compound, case, theory, remark, result
vitreous GeO2, "one HF molecule, at rest in the lowest-energy site of one cell, centered 2.43 Å from the nearest atom of the pristine glass, shortest contact H–O 1.50 Å", r2SCAN+rVV10, a learned potential made the glass, harmonic wavenumber of the guest with the glass held still (highest mode) 2880 cm-1; harmonic wavenumber of the guest with the glass held still (2nd highest mode) 1020 cm-1; harmonic wavenumber of the guest with the glass held still (3rd highest mode) 810 cm-1; harmonic wavenumber of the guest with the glass held still (4th highest mode) 290 cm-1; harmonic wavenumber of the guest with the glass held still (5th highest mode) 200 cm-1; harmonic wavenumber of the guest with the glass held still (6th highest mode) 140 cm-1
amorphous Y2Si2O7, "one N2 molecule, at one cell's lowest site, centred 2.6 Å from the nearest atom of the undisturbed glass, closest contact N to O 2.52 Å, at rest", r2SCAN+rVV10, a learned potential made the glass, harmonic wavenumber of the guest with the glass held still (highest mode) 2450 cm-1; harmonic wavenumber of the guest with the glass held still (2nd highest mode) 250 cm-1; harmonic wavenumber of the guest with the glass held still (3rd highest mode) 220 cm-1; harmonic wavenumber of the guest with the glass held still (4th highest mode) 180 cm-1; harmonic wavenumber of the guest with the glass held still (5th highest mode) 160 cm-1; harmonic wavenumber of the guest with the glass held still (6th highest mode) 110 cm-1
vitreous LaAlO3, "one Ne atom, at one cell's bottleneck, in a ring of 2 Al, 2 La and 4 O atoms, centred 1.35 Å from the nearest atom of the undisturbed glass, closest contact Ne to O 2.32 Å, at the transition state", r2SCAN+rVV10, "a learned potential made the glass; bonds of the glass change; the top is approximate, as no saddle converged", harmonic wavenumber of the guest with the glass held still (highest mode) 380 cm-1; harmonic wavenumber of the guest with the glass held still (2nd highest mode) 240 cm-1
vitreous Na2Si2O5, "one H2 molecule, at rest in the lowest-energy site of one cell, centered 2.57 Å from the nearest atom of the pristine glass, shortest contact H–Na 2.51 Å", r2SCAN+rVV10, a learned potential made the glass, harmonic wavenumber of the guest with the glass held still (highest mode) 4280 cm-1; harmonic wavenumber of the guest with the glass held still (2nd highest mode) 550 cm-1; harmonic wavenumber of the guest with the glass held still (3rd highest mode) 390 cm-1; harmonic wavenumber of the guest with the glass held still (4th highest mode) 230 cm-1; harmonic wavenumber of the guest with the glass held still (5th highest mode) 170 cm-1; harmonic wavenumber of the guest with the glass held still (6th highest mode) 130 cm-1
vitreous GeSe2, "one HF molecule, at one cell's bottleneck, in a ring of 10 Ge and 10 Se atoms, centred 2.55 Å from the nearest atom of the undisturbed glass, closest contact H to Se 2.11 Å, at the transition state", r2SCAN+rVV10, a learned potential made the glass, harmonic wavenumber of the guest with the glass held still (highest mode) 3200 cm-1; harmonic wavenumber of the guest with the glass held still (2nd highest mode) 680 cm-1; harmonic wavenumber of the guest with the glass held still (3rd highest mode) 580 cm-1; harmonic wavenumber of the guest with the glass held still (4th highest mode) 210 cm-1; harmonic wavenumber of the guest with the glass held still (5th highest mode) 180 cm-1